Relaxed structures from a DFT study of these cases:
- H2O adsorbed on a full inhibitor layer of butyl(dimethylamino)dimethylsilane (bound by SiMe2(nBu)(NMe2) + H* → SiC6H15* + C2H7N; 2.1 per nm²) on amorphous SiO2 with 4.1 OH per nm²
- the reaction C6H15Si* + H2O → C6H16OSi + H* at a full inhibitor layer of butyl(dimethylamino)dimethylsilane (bound by SiMe2(nBu)(NMe2) + H* → SiC6H15* + C2H7N; 2.1 per nm²) on amorphous SiO2 with 4.1 OH per nm²

They can include metastable forms and reference structures, such as a clean host or a free molecule. Learned potentials proposed many of the starting structures, and made any amorphous part.

A slab (C18H56O61Si32), relaxed in r2SCAN+rVV10 with the first 34 atoms held:
167
Lattice="12.0481 0 0 -0.1842 12.0409 0 0 0 30" pbc="T T F"
H 6.495 8.504 6
H 1.397 2.37 6.221
H 5.891 4.253 6.189
H 11.44 11.547 6.235
O 0.269 11.591 6.618
O 0.771 2.226 6.933
O 8.161 3.645 7.092
H 10.633 4.226 7.212
Si 6.606 3.958 7.436
Si 6.571 8.685 7.449
Si 0.771 0.764 7.654
O 7.192 10.182 7.744
H 2.94 4.14 7.884
Si 9.444 3.98 8.027
O 5.941 2.668 8.148
O 7.549 7.546 8.092
O 5.076 8.57 8.086
O 2.237 0.405 8.21
O 6.488 5.182 8.481
O 9.145 0.083 8.704
O 11.695 0.874 8.784
O 9.067 5.368 8.81
O 3.884 10.753 8.875
O 9.703 2.679 8.951
Si 7.654 6.183 8.968
Si 7.948 10.878 9.001
Si 3.326 0.06 9.346
Si 10.2 1.178 9.301
Si 4.285 9.267 9.312
O 8.806 9.659 9.647
O 2.968 8.441 9.835
O 6.863 11.426 10.101
O 5.329 9.28 10.562
O 2.308 11.819 10.685
Si 3.008 4.304 9.335
O 3 5.897 9.494
O 4.471 1.163 9.66
Si 5.362 2.515 9.665
O 4.377 3.744 9.989
O 1.79 3.614 10.155
O 7.307 6.468 10.516
Si 2.839 7.034 10.599
O 6.536 2.615 10.794
O 10.353 1.089 10.902
Si 9.188 9.469 11.213
O 1.401 6.826 11.324
O 10.671 10.021 11.441
O 11.729 3.264 11.572
O 4.122 7.047 11.607
Si 1.291 3.334 11.674
O 9.009 7.963 11.746
Si 7.101 11.492 11.703
O 9.058 3.154 11.762
Si 10.464 2.338 11.945
Si 4.973 8.408 11.924
O 7.978 0.852 12.036
Si 7.624 2.426 11.983
Si 7.667 7.069 11.965
Si 2.008 0.323 12.123
O 8.157 10.343 12.111
O 1.985 1.954 12.207
O 0.306 11.879 12.303
O 6.414 7.967 12.517
O 1.659 4.602 12.649
Si 11.462 10.614 12.713
O 5.854 11.352 12.723
Si 1.138 6.145 12.783
O 3.997 9.288 12.864
O 7.962 5.912 13.028
O 0.393 9.401 13.14
O 2.736 11.652 13.261
O 10.769 1.764 13.421
O 11.681 6.178 13.392
O 7.122 2.749 13.487
H 3.789 3.994 13.675
O 1.916 7.185 13.786
O 10.407 11.171 13.835
H 4.525 2.402 13.866
Si 3.365 10.316 13.948
H 7.843 10.127 14.224
Si 1.142 8.542 14.291
C 4.177 3.282 14.406
O 9.438 4.274 14.44
Si 5.952 11.299 14.376
Si 10.331 0.624 14.474
Si 8.601 5.646 14.493
O 8.785 0.955 14.821
Si 7.426 1.858 14.826
O 7.124 10.29 14.845
H 5.045 3.747 14.878
Si 11.223 6.649 14.912
O 9.619 6.878 14.869
H 5.512 7.929 14.946
O 2.274 9.536 14.87
O 4.544 10.762 14.941
O 6.264 0.747 14.967
H 2.317 2.345 14.975
H 4.5 6.476 15.057
H 9.815 3.938 15.295
H 2.09 4.778 15.299
O -0.054 8.058 15.27
C 3.124 2.924 15.441
O 7.42 5.54 15.598
C 5.076 7.202 15.635
O 11.194 0.71 15.844
H 7.309 3.767 15.971
O 11.642 5.594 16.035
O 7.387 2.806 16.136
C 2.525 4.16 16.094
H 3.561 2.276 16.209
H 4.385 7.748 16.284
H 10.011 9.745 16.273
H 2.274 0.281 16.519
H 3.327 4.766 16.529
H 10.597 2.396 16.571
Si 6.441 6.434 16.63
H 7.781 8.497 16.683
H 0.828 10.211 16.733
H 9.152 2.86 16.832
H 0.805 3.067 16.826
O 10.065 3.186 16.754
H 2.235 7.02 16.855
H 8.769 10.857 16.857
H 4.796 0.48 17.121
C 9.763 10.455 17.065
C 1.467 3.873 17.168
Si 11.052 11.782 17.228
H 5.45 4.311 17.351
C 7.479 7.753 17.421
H 3.36 10.348 17.362
Si 0.44 5.404 17.456
C 0.674 11.002 17.472
C 1.899 11.914 17.518
C 1.567 6.872 17.707
C 5.867 5.175 17.884
H 8.38 7.338 17.878
H 1.004 7.796 17.856
H 9.697 9.889 17.998
C 3.149 11.196 18.022
C 4.551 0.066 18.101
H 1.942 3.514 18.088
H 1.89 0.743 18.16
H 7.917 4.531 18.229
H 6.913 8.273 18.199
H 0.579 10.474 18.434
H 5.04 5.584 18.477
H 5.247 11.57 18.461
H 2.192 6.714 18.591
C 10.85 0.84 18.683
H 9.815 1.187 18.669
H 11.495 1.72 18.738
H 4.371 0.904 18.781
H 10.648 4.43 18.793
C 7 4.707 18.808
H 6.46 2.636 18.858
C 11.297 5.301 18.88
H 10.666 6.194 18.918
H 2.935 10.773 19.011
H 7.251 5.507 19.513
H 10.991 0.268 19.604
C 6.672 3.433 19.578
H 11.839 5.244 19.828
H 8.732 2.873 19.943
H 5.75 3.584 20.152
C 7.804 3.011 20.504
H 7.581 2.074 21.018
H 7.996 3.773 21.264

A slab (C18H56O61Si32), relaxed in r2SCAN+rVV10 with the first 34 atoms held:
167
Lattice="12.0481 0 0 -0.1842 12.0409 0 0 0 30" pbc="T T F"
H 6.495 8.504 6
H 1.397 2.37 6.221
H 5.891 4.253 6.189
H 11.44 11.547 6.235
O 0.269 11.591 6.618
O 0.771 2.226 6.933
O 8.161 3.645 7.092
H 10.633 4.226 7.212
Si 6.606 3.958 7.436
Si 6.571 8.685 7.449
Si 0.771 0.764 7.654
O 7.192 10.182 7.744
H 2.94 4.14 7.884
Si 9.444 3.98 8.027
O 5.941 2.668 8.148
O 7.549 7.546 8.092
O 5.076 8.57 8.086
O 2.237 0.405 8.21
O 6.488 5.182 8.481
O 9.145 0.083 8.704
O 11.695 0.874 8.784
O 9.067 5.368 8.81
O 3.884 10.753 8.875
O 9.703 2.679 8.951
Si 7.654 6.183 8.968
Si 7.948 10.878 9.001
Si 3.326 0.06 9.346
Si 10.2 1.178 9.301
Si 4.285 9.267 9.312
O 8.806 9.659 9.647
O 2.968 8.441 9.835
O 6.863 11.426 10.101
O 5.329 9.28 10.562
O 2.308 11.819 10.685
Si 3.008 4.303 9.335
O 3 5.896 9.491
O 4.471 1.163 9.66
Si 5.361 2.515 9.665
O 4.376 3.744 9.989
O 1.79 3.613 10.155
O 7.308 6.466 10.517
Si 2.84 7.033 10.597
O 6.535 2.613 10.793
O 10.355 1.092 10.903
Si 9.185 9.47 11.215
O 1.402 6.823 11.322
O 10.665 10.027 11.448
O 11.727 3.268 11.574
O 4.124 7.044 11.603
Si 1.291 3.333 11.673
O 9.008 7.963 11.747
Si 7.099 11.494 11.703
O 9.055 3.154 11.766
Si 10.464 2.34 11.946
Si 4.973 8.405 11.922
O 7.981 0.851 12.035
Si 7.622 2.424 11.984
Si 7.667 7.068 11.966
Si 2.006 0.32 12.123
O 8.15 10.341 12.111
O 1.981 1.951 12.207
O 0.307 11.873 12.309
O 6.413 7.966 12.516
O 1.666 4.599 12.649
Si 11.457 10.614 12.723
O 5.85 11.361 12.722
Si 1.143 6.142 12.781
O 3.996 9.286 12.859
O 7.961 5.915 13.034
O 0.38 9.395 13.148
O 2.737 11.651 13.259
O 10.771 1.764 13.422
O 11.686 6.173 13.389
O 7.109 2.744 13.486
H 3.76 3.898 13.702
O 1.92 7.183 13.783
O 10.407 11.176 13.848
H 4.496 2.305 13.887
Si 3.365 10.314 13.943
H 7.835 10.123 14.196
Si 1.142 8.536 14.292
C 4.152 3.185 14.429
O 9.435 4.267 14.434
Si 5.951 11.299 14.375
Si 10.328 0.632 14.481
Si 8.605 5.643 14.495
O 8.782 0.967 14.821
Si 7.417 1.86 14.83
O 7.128 10.291 14.831
H 5.024 3.65 14.897
Si 11.233 6.636 14.913
O 9.63 6.867 14.875
H 5.487 7.879 14.907
O 2.273 9.534 14.864
O 4.544 10.755 14.937
O 6.265 0.741 14.98
H 2.287 2.267 15.01
H 4.492 6.427 15.113
H 9.81 3.932 15.291
H 2.126 4.715 15.327
O -0.044 8.043 15.278
C 3.105 2.833 15.472
O 7.432 5.54 15.609
C 5.077 7.182 15.642
O 11.184 0.729 15.855
H 7.298 3.775 15.972
O 11.66 5.573 16.024
O 7.374 2.813 16.136
C 2.529 4.08 16.126
H 3.541 2.177 16.235
H 4.4 7.753 16.284
H 9.806 9.88 16.364
H 2.278 0.124 16.566
H 10.583 2.408 16.568
H 3.341 4.66 16.579
Si 6.475 6.469 16.632
H 7.714 8.599 16.6
H 0.657 10.143 16.686
H 9.135 2.869 16.82
H 0.769 3.031 16.816
O 10.049 3.196 16.752
H 2.274 6.949 16.843
H 8.663 11.07 16.992
H 4.773 0.163 17.214
C 1.443 3.818 17.177
H 3.215 10.058 17.227
C 9.636 10.604 17.166
C 7.515 7.829 17.346
Si 11.025 11.832 17.262
H 5.475 4.4 17.492
Si 0.447 5.372 17.451
C 0.579 10.912 17.459
C 1.88 11.709 17.539
C 1.605 6.817 17.697
H 8.471 7.456 17.718
H 1.063 7.754 17.844
C 5.919 5.285 17.963
C 3.069 10.851 17.966
H 1.888 3.442 18.105
H 9.569 10.04 18.099
C 4.349 11.658 18.128
H 1.957 0.504 18.242
H 6.992 8.309 18.18
H 7.854 4.393 18.348
H 0.442 10.351 18.397
H 5.203 11.017 18.362
H 5.107 5.76 18.532
H 2.229 6.648 18.58
C 10.986 0.942 18.712
H 11.69 1.777 18.7
H 9.979 1.36 18.769
H 10.623 4.452 18.782
H 4.435 0.347 18.935
H 6.771 2.098 18.893
C 7.048 4.874 18.917
C 11.296 5.304 18.87
H 10.692 6.216 18.905
H 2.821 10.35 18.91
H 5.136 2.735 18.98
H 7.491 5.771 19.361
C 6.059 2.605 19.549
H 11.162 0.376 19.63
H 11.833 5.232 19.82
C 6.611 3.936 20.04
H 5.837 1.94 20.385
H 7.468 3.754 20.696
H 5.856 4.444 20.653

A slab (C18H54O60Si32), relaxed in r2SCAN+rVV10 with the first 34 atoms held:
164
Lattice="12.0481 0 0 -0.1842 12.0409 0 0 0 30" pbc="T T F"
H 6.495 8.504 6
H 1.397 2.37 6.221
H 5.891 4.253 6.189
H 11.44 11.547 6.235
O 0.269 11.591 6.618
O 0.771 2.226 6.933
O 8.161 3.645 7.092
H 10.633 4.226 7.212
Si 6.606 3.958 7.436
Si 6.571 8.685 7.449
Si 0.771 0.764 7.654
O 7.192 10.182 7.744
H 2.94 4.14 7.884
Si 9.444 3.98 8.027
O 5.941 2.668 8.148
O 7.549 7.546 8.092
O 5.076 8.57 8.086
O 2.237 0.405 8.21
O 6.488 5.182 8.481
O 9.145 0.083 8.704
O 11.695 0.874 8.784
O 9.067 5.368 8.81
O 3.884 10.753 8.875
O 9.703 2.679 8.951
Si 7.654 6.183 8.968
Si 7.948 10.878 9.001
Si 3.326 0.06 9.346
Si 10.2 1.178 9.301
Si 4.285 9.267 9.312
O 8.806 9.659 9.647
O 2.968 8.441 9.835
O 6.863 11.426 10.101
O 5.329 9.28 10.562
O 2.308 11.819 10.685
Si 3.014 4.301 9.332
O 3.011 5.895 9.486
O 4.471 1.163 9.659
Si 5.365 2.514 9.668
O 4.38 3.743 9.991
O 1.794 3.611 10.149
O 7.303 6.461 10.517
Si 2.844 7.031 10.589
O 6.531 2.616 10.805
O 10.352 1.087 10.902
Si 9.181 9.464 11.216
O 1.398 6.825 11.298
O 11.718 3.274 11.545
O 10.669 9.999 11.453
O 4.117 7.047 11.607
Si 1.281 3.329 11.661
O 8.997 7.956 11.749
Si 7.1 11.496 11.705
O 9.051 3.162 11.758
Si 10.458 2.346 11.93
Si 4.968 8.41 11.924
O 7.978 0.856 12.035
Si 7.619 2.429 11.998
Si 7.654 7.065 11.966
Si 1.997 0.312 12.124
O 8.151 10.343 12.108
O 1.96 1.945 12.204
O 0.304 11.848 12.306
O 6.404 7.962 12.519
O 1.644 4.6 12.637
Si 11.435 10.607 12.734
O 5.852 11.363 12.727
Si 1.134 6.147 12.752
O 3.99 9.289 12.864
O 7.94 5.907 13.038
O 0.326 9.382 13.218
O 11.664 6.195 13.337
O 2.725 11.644 13.265
O 10.774 1.794 13.411
O 7.134 2.762 13.504
H 3.767 4.024 13.683
H 4.561 2.456 13.841
O 1.909 7.178 13.764
O 10.369 11.198 13.82
Si 3.363 10.314 13.953
Si 1.141 8.52 14.316
H 7.893 10.214 14.304
C 4.174 3.308 14.4
Si 5.952 11.316 14.382
Si 10.334 0.658 14.471
O 9.353 4.252 14.509
Si 8.557 5.671 14.513
O 8.787 0.968 14.814
Si 7.437 1.88 14.86
H 2.36 2.261 14.915
H 5.023 3.788 14.894
Si 11.221 6.619 14.868
O 9.623 6.871 14.857
O 2.277 9.52 14.876
O 7.105 10.285 14.853
O 4.542 10.768 14.941
O 6.27 0.762 14.971
H 4.482 6.446 14.966
H 5.404 7.963 14.954
H 10.111 4.189 15.105
H 2.014 4.69 15.275
O -0.005 7.96 15.328
C 3.122 2.876 15.409
O 7.391 5.61 15.619
C 4.985 7.185 15.595
O 11.236 0.732 15.8
O 11.565 5.423 15.886
H 7.406 3.757 16.05
C 2.43 4.06 16.071
H 3.579 2.241 16.175
O 7.369 2.797 16.178
H 4.231 7.661 16.23
H 9.871 9.876 16.371
H 2.202 0.281 16.572
H 0.72 2.852 16.623
H 3.172 4.682 16.582
Si 6.342 6.449 16.626
H 7.609 8.562 16.77
H 0.681 10.239 16.832
H 8.67 11.051 16.916
H 4.736 0.411 17.144
C 1.322 3.662 17.055
C 9.652 10.626 17.136
H 5.351 4.306 17.247
Si 10.991 11.916 17.237
H 1.963 6.843 17.267
H 3.242 10.301 17.34
Si 0.197 5.105 17.383
C 7.312 7.785 17.479
C 0.568 11.057 17.552
C 1.837 11.908 17.571
C 5.726 5.16 17.826
H 1.755 3.263 17.979
C 1.161 6.588 17.965
H 8.214 7.389 17.953
C 3.071 11.134 18.029
H 10.167 3.973 18.091
H 0.53 7.471 18.082
H 9.574 10.1 18.092
C 4.318 12.004 18.112
H 1.884 0.734 18.231
H 7.733 4.471 18.288
H 6.708 8.262 18.256
H 9.826 1.589 18.372
H 4.859 5.552 18.372
H 5.192 11.427 18.425
C 10.81 4.75 18.511
H 0.448 10.56 18.527
C 10.784 1.104 18.578
H 10.201 5.648 18.647
H 11.547 1.88 18.657
H 4.365 0.776 18.83
H 6.212 2.612 18.805
C 6.791 4.668 18.813
H 1.622 6.371 18.933
H 2.862 10.688 19.009
H 10.705 0.609 19.549
C 6.386 3.396 19.549
H 11.13 4.413 19.5
H 7.014 5.46 19.539
H 8.398 2.772 20.053
H 5.429 3.562 20.058
C 7.438 2.939 20.549
H 7.152 2.007 21.039
H 7.597 3.691 21.326

A slab (C12H40O60Si31), relaxed in r2SCAN+rVV10 with the first 34 atoms held:
143
Lattice="12.0481 0 0 -0.1842 12.0409 0 0 0 30" pbc="T T F"
H 6.495 8.504 6
H 1.397 2.37 6.221
H 5.891 4.253 6.189
H 11.44 11.547 6.235
O 0.269 11.591 6.618
O 0.771 2.226 6.933
O 8.161 3.645 7.092
H 10.633 4.226 7.212
Si 6.606 3.958 7.436
Si 6.571 8.685 7.449
Si 0.771 0.764 7.654
O 7.192 10.182 7.744
H 2.94 4.14 7.884
Si 9.444 3.98 8.027
O 5.941 2.668 8.148
O 7.549 7.546 8.092
O 5.076 8.57 8.086
O 2.237 0.405 8.21
O 6.488 5.182 8.481
O 9.145 0.083 8.704
O 11.695 0.874 8.784
O 9.067 5.368 8.81
O 3.884 10.753 8.875
O 9.703 2.679 8.951
Si 7.654 6.183 8.968
Si 7.948 10.878 9.001
Si 3.326 0.06 9.346
Si 10.2 1.178 9.301
Si 4.285 9.267 9.312
O 8.806 9.659 9.647
O 2.968 8.441 9.835
O 6.863 11.426 10.101
O 5.329 9.28 10.562
O 2.308 11.819 10.685
Si 3.014 4.3 9.332
O 3.018 5.895 9.477
O 4.472 1.162 9.66
Si 5.366 2.513 9.669
O 4.379 3.741 9.991
O 1.793 3.616 10.153
O 7.297 6.468 10.514
Si 2.85 7.028 10.583
O 6.532 2.619 10.803
O 10.349 1.087 10.903
Si 9.181 9.471 11.216
O 1.405 6.816 11.29
O 10.668 10.005 11.457
O 11.721 3.268 11.556
O 4.124 7.043 11.6
Si 1.285 3.327 11.666
O 8.995 7.961 11.748
Si 7.095 11.495 11.707
O 9.051 3.16 11.768
Si 10.457 2.341 11.937
Si 4.968 8.409 11.924
O 7.965 0.858 12.045
Si 7.614 2.432 12.003
Si 7.654 7.071 11.96
Si 1.998 0.309 12.125
O 8.151 10.347 12.105
O 1.967 1.942 12.203
O 0.303 11.851 12.313
O 6.398 7.95 12.531
O 1.652 4.596 12.644
Si 1.143 6.143 12.746
Si 11.427 10.615 12.742
O 5.845 11.349 12.722
O 3.987 9.276 12.869
O 7.946 5.9 13.02
O 0.315 9.389 13.231
O 11.668 6.194 13.319
O 2.725 11.638 13.263
O 10.767 1.794 13.421
O 7.124 2.78 13.505
H 3.8 4.126 13.812
O 1.91 7.18 13.758
O 10.355 11.205 13.823
H 4.511 2.513 13.878
Si 3.362 10.31 13.953
Si 1.139 8.519 14.316
H 7.924 10.263 14.367
Si 5.948 11.316 14.379
Si 10.312 0.663 14.483
C 4.145 3.34 14.487
O 9.347 4.226 14.543
Si 8.576 5.649 14.484
O 8.766 0.983 14.815
O 9.631 6.85 14.837
O 6.246 0.771 14.946
Si 7.412 1.894 14.865
H 2.244 2.393 14.857
Si 11.231 6.608 14.852
O 2.275 9.516 14.876
O 7.103 10.3 14.867
O 4.542 10.758 14.939
H 4.996 3.732 15.05
H 10.158 4.198 15.069
O -0.003 7.946 15.326
C 3.038 2.891 15.425
H 2.085 4.794 15.462
H 6.627 6.147 15.52
O 7.39 5.57 15.601
O 11.199 0.725 15.821
O 11.578 5.393 15.845
H 3.427 2.148 16.128
H 7.316 3.759 16.094
O 7.327 2.795 16.189
C 2.423 4.051 16.196
H 9.818 9.866 16.365
H 2.159 0.225 16.518
H 0.678 2.84 16.623
H 3.198 4.551 16.789
H 0.645 10.199 16.828
H 8.629 11.038 16.94
H 4.691 0.403 17.081
C 1.256 3.638 17.108
C 9.612 10.607 17.142
Si 10.959 11.889 17.248
Si 0.097 5.064 17.389
H 1.835 6.835 17.426
H 3.223 10.288 17.367
C 0.537 11.024 17.541
C 1.799 11.888 17.532
H 10.028 3.898 17.921
H 1.631 3.214 18.045
C 3.041 11.147 18.02
C 0.984 6.559 18.053
H 0.326 7.428 18.118
H 9.546 10.069 18.092
C 4.278 12.035 18.066
H 1.836 0.736 18.157
C 10.629 4.678 18.394
H 5.158 11.481 18.403
H 9.822 1.539 18.469
H 10.003 5.57 18.486
H 0.435 10.539 18.523
C 10.789 1.053 18.619
H 4.317 0.835 18.749
H 11.551 1.831 18.683
H 2.838 10.74 19.018
H 1.366 6.351 19.056
H 10.875 4.338 19.403
H 10.756 0.537 19.582

A molecule (C6H16OSi), relaxed in r2SCAN+rVV10:
24
C6H16OSi
Si -0.27 1.429 -0.956
C -1.608 1.907 -2.168
H -2.599 1.825 -1.715
H -1.481 2.937 -2.508
H -1.599 1.261 -3.049
C -0.26 2.563 0.517
H 0.562 2.32 1.193
H -1.192 2.49 1.082
H -0.136 3.602 0.205
C 1.321 -2.83 1.973
C 0.307 -2.338 0.949
C 0.494 -0.868 0.59
C -0.517 -0.355 -0.437
H 1.247 -2.258 2.901
H 2.341 -2.717 1.598
H 1.17 -3.882 2.218
H -0.709 -2.486 1.331
H 0.378 -2.94 0.037
H 1.512 -0.718 0.213
H 0.425 -0.27 1.506
H -0.481 -0.985 -1.336
H -1.536 -0.469 -0.045
O 1.229 1.626 -1.641
H 1.405 1.16 -2.459

A slab (C12H40O60Si31), relaxed in r2SCAN+rVV10 with the first 34 atoms held:
143
Lattice="12.0481 0 0 -0.1842 12.0409 0 0 0 30" pbc="T T F"
H 6.495 8.504 6
H 1.397 2.37 6.221
H 5.891 4.253 6.189
H 11.44 11.547 6.236
O 0.269 11.59 6.618
O 0.771 2.226 6.933
O 8.161 3.645 7.092
H 10.634 4.226 7.212
Si 6.606 3.958 7.436
Si 6.571 8.685 7.449
Si 0.771 0.764 7.654
O 7.192 10.182 7.744
H 2.94 4.14 7.884
Si 9.444 3.98 8.027
O 5.941 2.668 8.148
O 7.549 7.546 8.092
O 5.076 8.57 8.086
O 2.237 0.405 8.21
O 6.488 5.182 8.481
O 9.145 0.083 8.704
O 11.695 0.874 8.784
O 9.067 5.368 8.81
O 3.884 10.753 8.875
O 9.703 2.679 8.951
Si 7.654 6.183 8.968
Si 7.948 10.878 9.001
Si 3.326 0.06 9.347
Si 10.2 1.178 9.301
Si 4.285 9.267 9.312
O 8.806 9.659 9.647
O 2.968 8.441 9.835
O 6.863 11.426 10.101
O 5.329 9.28 10.562
O 2.308 11.819 10.685
Si 3.011 4.296 9.333
O 2.999 5.891 9.478
O 4.473 1.165 9.665
Si 5.369 2.517 9.674
O 4.381 3.746 9.989
O 1.8 3.596 10.157
O 7.314 6.422 10.533
Si 2.842 7.026 10.586
O 6.534 2.636 10.818
O 10.356 1.084 10.903
Si 9.203 9.467 11.208
O 1.402 6.805 11.305
O 10.702 9.976 11.446
O 11.733 3.253 11.576
O 4.127 7.037 11.59
Si 1.298 3.315 11.674
O 9 7.956 11.711
Si 7.118 11.488 11.703
O 9.067 3.166 11.799
Si 10.466 2.328 11.944
Si 4.959 8.408 11.913
O 7.974 0.861 12.016
Si 7.624 2.433 12.01
Si 7.65 7.086 11.961
Si 2.014 0.298 12.134
O 8.193 10.362 12.1
O 1.972 1.929 12.217
O 0.331 11.81 12.338
O 6.407 8.006 12.491
O 1.673 4.581 12.647
Si 11.459 10.562 12.744
O 5.878 11.335 12.734
Si 1.163 6.128 12.767
O 3.971 9.276 12.846
O 7.923 6.049 13.163
O 0.323 9.326 13.249
O 2.76 11.644 13.27
O 10.749 1.776 13.434
O 11.702 6.163 13.38
O 7.168 2.742 13.533
O 1.965 7.163 13.748
O 10.388 11.155 13.822
Si 3.374 10.299 13.949
H 3.85 4.386 14.018
H 4.627 2.811 14.158
Si 1.189 8.483 14.331
Si 5.959 11.286 14.384
Si 10.327 0.609 14.473
H 8.011 10.403 14.565
C 4.159 3.615 14.727
Si 8.234 6.476 14.712
O 9.678 7.242 14.708
O 8.756 0.847 14.764
Si 7.442 1.821 14.869
H 2.296 2.536 14.882
Si 11.18 6.681 14.853
O 2.294 9.516 14.879
O 7.11 10.239 14.867
O 4.569 10.704 14.938
O 6.25 0.732 14.973
H 6.999 8.323 15.142
H 4.922 4.049 15.379
H 1.838 4.901 15.437
O 7.094 7.386 15.374
O 0.106 7.888 15.381
C 2.977 3.097 15.533
O 8.393 5.125 15.612
O 11.185 0.686 15.826
H 9.308 4.984 15.903
O 11.181 5.476 15.919
H 7.651 3.675 16.048
O 7.471 2.723 16.187
C 2.189 4.208 16.214
H 3.328 2.389 16.291
H 9.883 9.794 16.28
H 2.137 0.294 16.521
H 0.474 2.909 16.487
H 2.859 4.797 16.85
H 0.711 10.206 16.816
H 8.661 10.898 16.938
H 4.666 0.524 17.044
C 1 3.697 17.042
C 9.664 10.493 17.092
Si 10.961 11.824 17.238
H 3.262 10.376 17.343
Si 11.821 5.043 17.414
C 0.568 11.023 17.532
C 1.796 11.934 17.53
H 1.448 6.868 17.63
H 9.787 3.703 17.915
C 4.461 0.108 18.031
H 1.361 3.226 17.964
H 9.636 9.91 18.017
C 3.065 11.229 18
H 1.803 0.767 18.17
C 0.583 6.522 18.198
H -0.111 7.362 18.286
C 10.344 4.504 18.406
H 5.174 11.618 18.356
H 9.726 1.386 18.466
H 0.483 10.528 18.511
C 10.715 0.948 18.62
H 9.66 5.344 18.555
H 4.303 0.944 18.718
H 11.436 1.763 18.7
H 2.885 10.813 18.999
H 0.926 6.264 19.204
H 10.634 4.137 19.393
H 10.701 0.418 19.576
